| Crystal | Symmetry | System | Functional | Remark | Result |
|---|---|---|---|---|---|
| SnSi4C | Imm2 | at 8 GPa | LDA | - | N(E) within ~0.2 eV of EF 0.222 states/eV per atom |
| BaAl4Ge2Si | P4/mmm | - | SG4 | - | N(E) within ~0.2 eV of EF 0.382 states/eV per atom |
| LuOsSi3 | I4mm | on the lattice of LaOsSi3 | GGA-PBEsol | - | N(E) within ~0.2 eV of EF 0.360 states/eV per atom |
| ScGeSe3 | Cmc21 | +1% biaxial strain in the (010) plane | HSE | - | N(E) within ~0.2 eV of EF 0.192 states/eV per atom |
| CaAuSi | P-6m2 | - | rSCAN | - | N(E) within ~0.2 eV of EF 0.393 states/eV per atom; mean Fermi speed 7.025 10⁵ m/s |
| Ti2Rh2Co3Ni | Fmmm | -1.2% uniaxial strain along [001] | r2SCAN+SOC | - | N(E) within ~0.2 eV of EF 0.906 states/eV per atom |
| Mo3B4 | Immm | on the lattice of Ta3B4 | LDA | - | N(E) within ~0.2 eV of EF 0.518 states/eV per atom |
| ScTa3Zr2 | P-62m | on the lattice of ScHf3Zr2 | GGA-PBEsol | - | N(E) within ~0.2 eV of EF 1.335 states/eV per atom; direction-averaged ωp 3.022 eV; in-plane Drude plasma frequency 2.852 eV; Drude plasma energy ħω_p along the c axis 3.336 eV; directionally averaged resistivity–mean free path product 13.08 10⁻¹⁶ Ω m²; (ρλ)_ab 15.83 10⁻¹⁶ Ω m² |
| ScPt8 | I4/mmm | - | r²SCAN | - | N(E) within ~0.2 eV of EF 0.908 states/eV per atom |
| Ca2Rh | I4/mmm | - | GGA-PBEsol | - | N(E) within ~0.2 eV of EF 0.544 states/eV per atom; mean Fermi speed 5.627 10⁵ m/s; VRH shear modulus G 16.63 GPa; aggregate Young's modulus Y (VRH) 42.65 GPa; elastic constant C11 82.59 GPa; elastic constant C12 21.68 GPa |
| MnSi4 | Im-3m | on the lattice of MnGe4 | OFR2 | - | N(E) within ~0.2 eV of EF 0.557 states/eV per atom; spin polarization ratio near the Fermi energy 20.42 %; largest on-site spin moment 2.543 μ_B |
| Hf3ZrC | Pm-3m | - | LDA | doubtful | N(E) within ~0.2 eV of EF 1.151 states/eV per atom |
| omega-niobium | - | -1.5% uniaxial strain along [1-100] | r²SCAN | - | N(E) within ~0.2 eV of EF 0.938 states/eV per atom; mean Fermi speed 4.652 10⁵ m/s; total energy per atom referenced to zero strain 2.579 meV atom⁻¹; uniaxial stress (tension positive) -2.895 GPa |
| La2Pd2PBiO2 | P4mm | - | HSE12s | - | N(E) within ~0.2 eV of EF 0.365 states/eV per atom |
| HfAu4Ga | Cmmm | - | PBEsol+SOC | - | N(E) within ~0.2 eV of EF 0.240 states/eV per atom |
| MgTaI4 | R-3m | - | rVV10 | - | N(E) within ~0.2 eV of EF 0.414 states/eV per atom; VRH shear modulus G 12.06 GPa; aggregate Young's modulus Y (VRH) 30.94 GPa; elastic constant C11 49.60 GPa; elastic constant C12 14.31 GPa; elastic constant C13 13.53 GPa |
| Si2CGe | P-4m2 | at 10 GPa | r²SCAN | - | N(E) within ~0.2 eV of EF 0.158 states/eV per atom; mean Fermi speed 4.940 10⁵ m/s; direction-averaged ωp 2.773 eV; in-plane Drude plasma frequency 2.965 eV; Drude plasma energy ħω_p along the c axis 2.343 eV; directionally averaged resistivity–mean free path product 36.69 10⁻¹⁶ Ω m² |
| rock-salt niobium monocarbide | Fm-3m | -1% biaxial strain in the (110) plane | HSE | - | N(E) within ~0.2 eV of EF 0.289 states/eV per atom; mean Fermi speed 10.09 10⁵ m/s; total energy per atom referenced to zero strain 4.342 meV atom⁻¹; ⟨σ∥⟩ (tension positive) -6.691 GPa |
| C15 TiCo2 | Fd-3m | +2% biaxial strain in the (110) plane | HSE12 | - | N(E) within ~0.2 eV of EF 0.655 states/eV per atom; total energy per atom referenced to zero strain 0.400 meV atom⁻¹; ⟨σ∥⟩ (tension positive) 5.471 GPa |
| SbAuNiSn | P3m1 | - | GGA-PBEsol | - | N(E) within ~0.2 eV of EF 0.427 states/eV per atom; mean Fermi speed 7.289 10⁵ m/s; VRH shear modulus G 38.11 GPa; aggregate Young's modulus Y (VRH) 102.3 GPa; elastic constant C11 156.7 GPa; elastic constant C12 86.67 GPa |
| MgTiAuZn | F-43m | on the lattice of MgZrAuZn | MS2 | - | N(E) within ~0.2 eV of EF 0.515 states/eV per atom; mean Fermi speed 4.159 10⁵ m/s |
| CsCl-type LiPd | Pm-3m | - | GGA-PBEsol | - | N(E) within ~0.2 eV of EF 0.356 states/eV per atom; mean Fermi speed 7.571 10⁵ m/s |
| Ti2InAl | P4/mmm | - | HSEsol | - | N(E) within ~0.2 eV of EF 0.558 states/eV per atom; mean Fermi speed 4.161 10⁵ m/s |
| Ta2VCN2 | Cm | - | HSE | - | N(E) within ~0.2 eV of EF 0.460 states/eV per atom |
| rhombohedral Bi | R-3m | -0.8% biaxial strain in the (11-20) plane | GGA-PBEsol | - | N(E) within ~0.2 eV of EF 0.101 states/eV per atom; total energy per atom referenced to zero strain 0.912 meV atom⁻¹; ⟨σ∥⟩ (tension positive) -0.568 GPa |
| Li3Tl | Fm-3m | at 3 GPa | SOGGA | - | N(E) within ~0.2 eV of EF 0.354 states/eV per atom; mean Fermi speed 9.069 10⁵ m/s |
| HfZrCuIn | I4/mmm | at 15 GPa | HSE | - | N(E) within ~0.2 eV of EF 0.495 states/eV per atom |
| TaZn2Al | P4/mmm | - | LDA | - | N(E) within ~0.2 eV of EF 0.234 states/eV per atom |
| V2W2CN | I-4m2 | on the lattice of Ti2W2CN | r²SCAN | - | N(E) within ~0.2 eV of EF 0.660 states/eV per atom; direction-averaged ωp 3.602 eV; in-plane Drude plasma frequency 3.627 eV; Drude plasma energy ħω_p along the c axis 3.551 eV; directionally averaged resistivity–mean free path product 12.23 10⁻¹⁶ Ω m²; (ρλ)_ab 12.75 10⁻¹⁶ Ω m² |
| Sc3Te2Se | P-3m1 | -4.5% uniaxial strain along [0001] | GGA-PBEsol | - | N(E) within ~0.2 eV of EF 0.678 states/eV per atom; total energy per atom referenced to zero strain 7.751 meV atom⁻¹; uniaxial stress (tension positive) -2.467 GPa |
| Sc2TiNbGe2 | P-4m2 | - | LAK | - | N(E) within ~0.2 eV of EF 0.688 states/eV per atom |
| HfMn3CuZn | R3m | - | GGA-PBEsol | - | N(E) within ~0.2 eV of EF 0.919 states/eV per atom |